First-principles data

- Sn4SeS3 [Pm-3m]: HSE06 hybrid DFT (remark: doubtful: it includes the strain energy of another functional's geometry) ΔE_mix vs. Fm-3m SnSe and Fm-3m SnS 10.95 meV/atom
- Sn4Se3S [Pm-3m]: SevenNet-0 (machine-learned potential) (remark: doubtful: the cell and its end members may not have kept one structure) ΔE_mix vs. Fm-3m SnSe and Fm-3m SnS 9.044 meV/atom